r2SCAN + T-matrix and Boltzmann transport gives the oxygen monovacancy (V_O) in ZnInGaO4 (indium gallium zinc oxide) (R3m) (defects of charge +2 on oxygen sites surrounded by 1 Ga and 3 In, ordered structural model, phonon scattering by carriers ignored, mean over crystal directions) (remark: this method missed its lab check on dopants that give free carriers; the defect's scattering is probably a little low; the real, disordered material conducts heat much less well; a lower structure may have been missed; this charge state may not be the stable one) a concentration of defects at which the phonon thermal conductivity at room temperature falls by 10% of 5e+19 per cm³.